{"compound": "beta-Si3N4", "space_group": "P63/m, #176", "system": "O_i defect, charge 0, atom: O with 1 N at 1.52 Å and 1 Si at 1.80 Å, part of the defect", "method": "r2SCAN ΔSCF", "remark": "such values missed their lab check", "O 1s core-level binding energy shift relative to substitutional O on the N site in charge state +1 [eV]": -2.50, "initial-state contribution to the O 1s core-level shift relative to substitutional O on the N site in charge state +1 [eV]": -2.22, "final-state relaxation contribution to the O 1s BE shift (reference: O on the N sublattice at charge +1) [eV]": -0.28}
{"compound": "gaseous Ga(C5Me5)Me", "system": "name: methyl(pentamethylcyclopentadienyl)gallium", "method": "ωB97X-D3(BJ)", "distance from the Ga centre to the nearest ligand C atom [Å]": 2.046, "max. central atom-ligand distance d(Ga-C) [Å]": 2.433, "C-Ga-C5Me5 angle [degrees]": 125}
{"compound": "gas-phase dissociative electron attachment e⁻ + AlH3(NEtMe2) → AlH2(NEtMe2)⁻ + H", "method": "r2SCAN-D4//ωB97X-D3(BJ)", "remark": "not checked against measurements", "reaction threshold energy from thermochemistry at 0 K [eV]": 3.41}
{"compound": "non-polar Pbcn phase of HfO2 with 3.12% of the cations replaced by Ba and 1.56% of the O sites vacant for charge compensation", "system": "polar-phase (001) in-plane lattice, ε_∥ = -3%, this phase in its lowest-energy epitaxial orientation, single quasirandom Hf31BaO63 supercell", "method": "r2SCAN+rVV10", "remark": "not checked against measurements", "shortest pseudocubic lattice parameter [Å]": 4.869, "b_pc (a_pc ≤ b_pc ≤ c_pc) [Å]": 5.095, "pseudocubic long-axis length [Å]": 5.787}